DFT results

Compound & Symmetry & Case & Method & Remark & Result \\
\hline
chlorine substituting for oxygen in amorphous gallium zinc oxide with Ga:Zn = 1:1 & - & at an O site originally bonded to Ga at 1.86 Å, Ga at 1.87 Å, Zn at 1.93 Å, Fermi level at the conduction band minimum, against ½Cl2 and ½O2 & HISS & a learned potential made the glass; not checked against measurements; one site in one model; the ion has left its site, so it's more like an interstitial near a neutral vacancy & ΔE_f (charge -1) 2.37 eV \\
amorphous phase of InGaZnO₄ & - & reaction Zn-O + NH3 → Zn-NH2 + H-O of one molecule with one Zn-O bond, at one 1.97 Å bond picked as typical, with the attacked Zn bonded to 5 O, and the leaving O to 1 Ga, 1 Zn and 1 In at angles of 99° and 126° to the bond & r²SCAN on r²SCAN+rVV10 geometries & barely checked against measurements; a learned potential made the glass; other bonds change too; probably about 0.2 eV too low, to judge by coupled cluster on molecules; the search is unsure in glasses with a metal; includes the molecule's move from another atom, where it may react more easily; the attacked bond doesn't fully break & activation energy relative to the molecule's lowest-energy state next to the bond 1.23 eV \\
F⁻-assisted aqueous H₂O₂ oxidation of Si-H in the SiH₂(SiH₃)-H model cluster of silicon & - & 3 further explicit waters, etchant at 1 mol/L, its parts already together, multistep oxidation & ωB97M-V/SMD//B3LYP-D4 & this method missed its lab check & gas-phase electronic energy term in the Gibbs free energy barrier ΔG‡ at 25 °C 64.9 kJ/mol; implicit solvation contribution to the free energy barrier at 25 °C 26.0 kJ/mol; zero-point vibrational energy (ZPVE) contribution to the Gibbs energy of activation at 25 °C -4.8 kJ/mol; thermal enthalpy term in the activation free energy at 25 °C 3.7 kJ/mol; ΔG‡ − ΔH‡ at 25 °C (entropic term, −TΔS‡) 36.7 kJ/mol \\
MIM structure with a monoclinic HfO₂(010) dielectric and TiN(001) electrodes & - & added O atom (bonded to 2 Hf at 1.93 to 1.97 Å with an angle of 111°; 4.1 Å into the monoclinic HfO2(010) from the electrode's outer plane) at interstitial O (4.1 Å into the monoclinic HfO2(010) from the electrode's outer plane) in a stack & LAK ΔSCF on r²SCAN geometries & atoms' shifts narrowly missed their lab check; one small model of the interface; the stack has a lower, rebuilt form; includes a wider rearrangement of the stack; atoms move off their sites; the shift's zero is unsure by a few tenths of an eV & ΔE_B(O 1s) with respect to the mean E_B 3 to 5.5 Å from the metal in monoclinic HfO₂(010) without the defect -1.28 eV \\
Ga₂O₃ (amorphous) & - & O atom (bonded to 3 Ga; 3.80 Å from the defect) at an O vacancy holding two H (charge 0; as two H on metals; the missing O was bonded to 3 Ga; nearest metals Ga at 1.6 Å, Ga at 2.0 Å, Ga at 2.1 Å, Ga at 3.0 Å and Ga at 3.6 Å) & HSE06 on r²SCAN geometries & such values missed their lab check; a learned potential made the glass & ¹⁷O quadrupolar coupling constant C_Q 5.47 MHz \\
amorphous In-Ga-O with In:Ga = 1:1 & - & O atom (bonded to 3 Ga; 3.16 Å from the defect) at an O vacancy holding one H (charge +1; as H on metal; the missing O was bonded to 1 In and 2 Ga; nearest metals Ga at 1.6 Å, In at 2.2 Å, Ga at 2.8 Å, In at 3.4 Å and Ga at 3.6 Å) & r²SCAN & such values missed their lab check; a learned potential made the glass; includes a lasting rearrangement of the glass & ¹⁷O quadrupolar coupling constant C_Q 4.41 MHz; asymmetry η_Q of the quadrupole coupling tensor 0.52 \\
polar Pca2₁ HfO₂ with cation-site fractions of 3.12% Ca and 3.12% W & - & stress-free, one quasi-random Hf30CaWO64 cell & HSE & - & orientationally averaged static dielectric constant, clamped cell 21.8; ε_11^S (static, a = long axis) 19.0; static dielectric tensor component ε_22 at constant strain 23.5; ε_cc(0) at fixed strain, c being the polar axis 22.9 \\
P-4m2 phase of Si₃Ge with cadmium substituted for 6.25% of its germanium atoms (7.5×10²⁰ dopants per cm³) & - & ordered alloy, periodic array of neutral dopants, at the undoped r2SCAN lattice, no spin-orbit coupling & TASK on r²SCAN geometries & not checked against measurements; its carriers are neither clearly free nor bound & energy of the conduction valley at 0.33 of the way from Γ to Z relative to the band edge in the undoped host 0.254 eV; change upon doping in the energy offset from the CBM of the conduction valley at fractional position 0.33 on the path from Γ to Z -0.027 eV \\
AlN(10-10), with one F on each top Al and one H on each top N & - & recoil ejection of H from the surface, kick along the outward normal to the H atom, which has 1 H-N bond to the surface and lies 0.64 Å below the highest atom, 0.93 nm² cell at 0 K, one trajectory after a recoil of 5.507 eV & r²SCAN molecular dynamics & - & force on hydrogen directed back towards the surface at 1.79 fs 4.90 eV/Å; force on hydrogen directed back towards the surface at 4.32 fs 2.54 eV/Å; force on hydrogen directed back towards the surface at 8.34 fs 0.85 eV/Å; force on hydrogen directed back towards the surface at 14.13 fs 0.29 eV/Å; force on hydrogen directed back towards the surface at 21.44 fs 0.11 eV/Å \\
(0001)-oriented wurtzite Al₀.₆₇Sc₀.₃₃N between shorted (111)-oriented platinum electrodes & - & 8 cation planes thick, ordered alloy with zigzag chains of the rarer cation, fcc Pt strained to fit the film, abrupt single-domain model, with Ta in place of the metal of the electrode's first plane at its top interface, polarized away from the top interface, at the interface that the polarization points away from & r²SCAN+rVV10 & not checked against measurements; an electrode reconstructed & areal density of Sc(film)–Ta(electrode) contacts 14.5 per nm²; shortest distance from a film scandium atom to an electrode tantalum atom 2.77 Å; average Sc–Ta contact length (Sc in the film, Ta in the electrode) 3.25 Å \\
amorphous In-Ga-Zn oxide (In:Ga:Zn = 2:1:2) & - & In atom (with a share of the trapped electrons; neighbours O at 2.18 and 2.19 Å; nearest metal Zn at 3.06 Å; 3.56 Å from the defect) at interstitial H (charge -1; as a hydroxyl; nearest metals Zn at 2.4 Å, In at 2.5 Å, Zn at 2.6 Å, Zn at 3.0 Å and In at 3.0 Å) & HSE06 on r²SCAN geometries & such values missed their lab check, which had only other elements; a learned potential made the glass; it may ionize in a larger cell; metals trap two of the electrons, and in HSE06 such forms are almost never as stable as charge +1; includes a lasting rearrangement of the glass & ¹¹⁵In NMR quadrupolar coupling parameter C_Q 360 MHz; asymmetry η_Q of the quadrupole coupling tensor 0.48 \\
zinc-blende GaAs & F-43m & As on Ga's site next to Be on Ga's site, in its lowest form at each charge & HSE & - & relaxation volume (charge state -1, electron reservoir at the VBM) -2.9 Å³; charge-state -1 relaxation volume, Fermi level pinned to the conduction band edge -21.7 Å³; biaxial strain coefficient of the defect formation energy ((001) plane, tensile positive), lowest value over all orientations, charge state -1, Fermi energy at the valence-band edge 12 meV/%; upper bound over defect orientations of the formation energy change per unit tensile biaxial strain in the (001) plane, charge -1, Fermi level at VBM 17 meV/%; minimum ∂E_form/∂ε over orientations, uniaxial tension along [110] with lateral relaxation, charge state -1, Fermi level at E_v -2 meV/%; maximum strain derivative of the defect formation energy over orientations, uniaxial tension along [110], charge state -1, Fermi level at the VBM 19 meV/% \\
amorphous indium gallium zinc oxide with an atomic ratio of In:Ga:Zn = 1:3:2 & - & Zn atom (bonded to 3 O and 1 H; to 4 O without the defect; 1.80 Å from the defect) at an O vacancy holding two H (charge +2; as one H on metal and a hydroxyl; the missing O was bonded to 1 Ga and 3 Zn; nearest metals Zn at 1.8 Å, Zn at 1.9 Å, Ga at 2.2 Å, Zn at 2.9 Å and Ga at 3.3 Å) & HSE06 on r²SCAN geometries & such values missed their lab check; a learned potential made the glass & C_Q(⁶⁷Zn) 13.0 MHz \\
ordered In₀.₁₂₅Al₀.₈₇₅N & #8 & point defect Pd(In), an ordered alloy & r²SCAN & - & shortest Pd–N bond length, q = +2 1.98 Å; magnitude of the Pd displacement from its lattice site for defect charge +2 0.09 Å; shortest Pd–N bond length, q = +1 2.01 Å; magnitude of the Pd displacement from its lattice site for defect charge +1 0.05 Å; shortest Pd–N bond length, q = 0 2.08 Å; magnitude of the Pd displacement from its lattice site for defect charge 0 0.02 Å \\
amorphous indium gallium zinc oxide with an atomic ratio of In:Ga:Zn = 5:1:6 & - & O atom (bonded to 1 In and 3 Zn at 1.95 to 2.35 Å), defect-free, quenched sample 7 & r²SCAN with semicore states & such values missed their lab check; a learned potential made the glass & ¹⁷O quadrupolar coupling constant C_Q 3.76 MHz \\
gas-phase dissociative electron attachment e⁻ + BMe2(dmae) → BMe2⁻ + dmae & - & dmae: 2-dimethylaminoethoxo & r²SCAN-D4//ωB97X-D3(BJ) & not checked against measurements & thermodynamic energy threshold E_thr at 0 K 5.49 eV \\
HfZrO4 & Pc & Ga on Hf's site next to W on Hf's site, polar orthorhombic phase, Hf and Zr in alternate (001) planes, charge -1, spin 1, about C1 symmetry, nucleus: O with 1 Ga at 2.07 Å, 1 W at 2.17 Å and 2 Zr at 2.17 to 2.31 Å, 2.17 Å from the atom with the most spin & r²SCAN on HSE06 geometries & in a test radical the isotropic part was over 25% off the all-electron value & ¹⁷O Fermi contact term -4.21 MHz; ¹⁷O anisotropic HFCC A_aniso (A∥ = A_iso + 2A_aniso) -2.27 MHz \\
α-cristobalite SiO2(101) with 4.9 F per nm² & - & ligand transfer F* + BI3 → I* + BFI2, which hands I to a top Si atom (originally bonded to 3 O and 1 F), 1.63 nm² cell & HSE06-D3(BJ)//r²SCAN+rVV10 & r2SCAN+rVV10 missed its lab check on barriers & forward activation barrier starting from the adsorbed reactant 1.44 eV; energy of the TS referenced to the separated reactants 0.90 eV; reverse barrier height referenced to the adsorbed products 1.50 eV; max_(i<j) (E_j − E_i) along the reaction path, including desorption 1.44 eV \\
zinc-blende indium(III) phosphide & #216 & C(P)–O(P) complex, charge 0, Cs symmetry, local vibrational mode: the 3rd highest of 6, mainly a stretch of In-C & RPBE at r²SCAN's lattice & the structure may be metastable in r2SCAN & harmonic vibrational frequency (64-site supercell, single k-point) 481 cm⁻¹ \\
amorphous In-Ga-O with In:Ga = 1:5 & - & In atom (with a share of the trapped electrons; neighbours O at 2.09, 2.20 and 2.21 Å; nearest metal In at 2.80 Å; 2.71 Å from the defect) at interstitial H (charge -1; as a hydroxyl; nearest metals Ga at 2.3 Å, Ga at 2.6 Å, In at 2.7 Å, Ga at 2.8 Å and Ga at 3.1 Å) & LAK on r²SCAN geometries & such values missed their lab check, which had only other elements; a learned potential made the glass; metals trap two of the electrons, and in HSE06 such forms are almost never as stable as charge +1 & ¹¹⁵In NMR quadrupolar coupling parameter C_Q -318 MHz; asymmetry η_Q of the quadrupole coupling tensor 0.28 \\
an O vacancy near the interface of amorphous SiO2 on β-Ga2O3(-201) & - & 3.0 Å into the amorphous SiO2 from interface 1, at a site bonded to 2 Si & HSE & one site in one model; a metastable level; this method missed its lab check; includes rebonding & vertical level above valence band of β-Ga2O3 (charge +1 to 0) 3.71 eV; E(q = 0, geometry of q = +1) − E(q = 0, relaxed geometry) 2.19 eV; total mass-weighted displacement, +1/0 2.9 amu^½ Å \\
hydroxylated α-Al2O3(0001), with 15.3 bridging OH per nm² & - & N atom (in C10H24N3W; bonded to C and W; accepting an H bond from O; one of 2 alike) of the adsorbed product of the step O-H* + W(NtBu)2(NMe2)2 → O-W(NtBu)2(NMe2)* + HNMe2, coverage 0.73 per nm² & HSE06 ΔSCF on r²SCAN+rVV10 geometries & its lab check passed, but had no case like this; the product may have lower forms & N 1s BE (vs. E_vac of the adsorbate-free surface, one-point calibration to experiment) 400.52 eV \\
the reactant complex of the gas-phase ligand exchange TiH3Cl + BH3 → TiH4 + BH2Cl & - & singlet & ωB97X-D3(BJ) & - & H-B MBO (additional reactant–reactant bond) 0.67; Σq_Hirshfeld (atoms of reactant 1) 0.09 e \\
interstitial C at the Si-terminated CoSi₂(111)/Ta-terminated WC-type TaN(0001) coincidence interface & - & one solute atom per 0.86 nm², matched at 7:12 surface cells, rotated by 10.9°, TaN strained by -2.2% and -2.2% & r²SCAN & not checked against measurements; an idealized interface, with no sites tried inside the TaN; it's nearly two separate defects in one place & segregation energy from its most stable form, which pushes one Co off its site into an interstice, in bulk CoSi2 (negative if bound) (most stable site) -1.80 eV \\